amorphous InGaZnO₄ with a low mass density of 5.24 g cm⁻³, H atom (of a hydroxyl; nearest O at 0.981 and 1.69 Å; its O has Ga at 2.02 Å (which has 5 O), In at 2.06 Å (5 O)) at interstitial H (charge +1; as a hydroxyl; nearest metals Ga at 2.5 Å, Ga at 2.6 Å, Zn at 2.6 Å, In at 2.7 Å and Ga at 2.9 Å) by r2SCAN (remark: such values missed their lab check, which had only other elements; a learned potential made the glass) => C_Q (e²qQ/h) of ²H 0.233 MHz, electric field gradient asymmetry parameter 0.09